Task: estimate the PBEsol+SOC result for orthorhombic Ca₂Co₃FeSi₄ (C222) (remark: doubtful: it includes the strain energy of another functional's geometry).
Answer: energy of mixing from CaFe2Si2 and CaCo2Si2 in the I4/mmm structure -19.55 meV/atom